First-principles data

r2SCAN+rVV10 predicts that Hf₀.₅Zr₀.₅O₂:Gd (Pca2₁, 6.25% cation-site substitution, 1.56% of O sites vacant for charge balance) (coherently strained (111) film, +1% biaxial, disorder represented by one Hf₁₅Zr₁₅Gd₂O₆₃ quasirandom cell, single ferroelectric domain, 1-axis long, 3-axis parallel to the fluorite-referenced polarization) (remark: not checked against measurements) has a piezoelectric coefficient e33 of -1.38 C m⁻², a piezoelectric coefficient e31 of -1.67 C m⁻², a piezoelectric coefficient e32 of -1.70 C m⁻², a piezoelectric coefficient e15 of -0.25 C m⁻² and a piezoelectric coefficient e24 of 0.66 C m⁻².
PBEsol predicts that B/Lu co-substituted wurtzite AlN with cation-site fractions of 16.7% B and 16.7% Lu (0 GPa, Al₃₂B₈Lu₈N₄₈ quasirandom supercell, single configuration, one polar domain) (remark: not checked against measurements) has a piezoelectric coefficient e33 of 1.44 C m⁻², a piezoelectric coefficient e31 of -0.78 C m⁻², a piezoelectric coefficient e15 of -0.26 C m⁻² and an effective piezoelectric stress coefficient e31,f of a clamped film of -1.44 C m⁻².
HSE06 predicts that lanthanum-doped wurtzite AlN (4.17% of cation sites) (0 GPa, Al₄₆La₂N₄₈ quasirandom supercell, single configuration, one polar domain) (remark: not checked against measurements) has a piezoelectric coefficient e33 of 1.56 C m⁻², a piezoelectric coefficient e31 of -0.59 C m⁻², a piezoelectric coefficient e15 of -0.42 C m⁻² and an effective piezoelectric stress coefficient e31,f of a clamped film of -1.07 C m⁻².
r²SCAN predicts that indium-doped wurtzite Ga₀.₇₅Sc₀.₂₅N (12.5% of cation sites) (0 GPa, Ga₃₀Sc₁₂In₆N₄₈ quasirandom supercell, single configuration, one polar domain) (remark: not checked against measurements) has a piezoelectric coefficient e33 of 1.44 C m⁻², a piezoelectric coefficient e31 of -0.50 C m⁻², a piezoelectric coefficient e15 of -0.27 C m⁻² and an effective piezoelectric stress coefficient e31,f of a clamped film of -1.16 C m⁻².
LDA gives P6_3mc ZnO (stress-free, single domain) a piezoelectric coefficient e33 of 1.32 C m⁻², a piezoelectric coefficient e31 of -0.69 C m⁻², a piezoelectric coefficient e15 of -0.53 C m⁻² and an effective piezoelectric stress coefficient e31,f of a clamped film of -1.37 C m⁻².
r²SCAN gives polar orthorhombic (Pca21) ZrO2 ((001) film at +3% biaxial strain, single domain, axis 1 the long one and 3 along the polarization as counted from fluorite) (remark: not checked against measurements) a piezoelectric coefficient e33 of -2.54 C m⁻², a piezoelectric coefficient e31 of -4.39 C m⁻², a piezoelectric coefficient e32 of -2.59 C m⁻², a piezoelectric coefficient e15 of -0.84 C m⁻² and a piezoelectric coefficient e24 of 0.35 C m⁻².
PBEsol gives Pca21-phase ZrO₂ in which Ge fills adjacent cation planes normal to b in turn, on 6.25% of the cation sites (no applied stress, Zr₃₀Ge₂O₆₄ model cell, single-domain crystal, axis convention: 1 the longest axis, 3 parallel to P on the fluorite-referenced branch) (remark: not checked against measurements) a piezoelectric coefficient e33 of -1.94 C m⁻², a piezoelectric coefficient e31 of -1.77 C m⁻², a piezoelectric coefficient e32 of -2.03 C m⁻², a piezoelectric coefficient e15 of -0.36 C m⁻² and a piezoelectric coefficient e24 of 0.89 C m⁻².
r2SCAN+rVV10 predicts that polar orthorhombic (Pca21) Hf0.5Zr0.5O2 with Al on 6.25% of the cation sites and compensating vacancies on 1.56% of the O sites ((111) film at 0% biaxial strain, one quasi-random Hf15Zr15Al2O63 cell, single domain, axis 1 the long one and 3 along the polarization as counted from fluorite) (remark: not checked against measurements) has a piezoelectric coefficient e33 of -1.45 C m⁻², a piezoelectric coefficient e31 of -1.76 C m⁻², a piezoelectric coefficient e32 of -1.70 C m⁻², a piezoelectric coefficient e15 of -0.29 C m⁻² and a piezoelectric coefficient e24 of 0.92 C m⁻².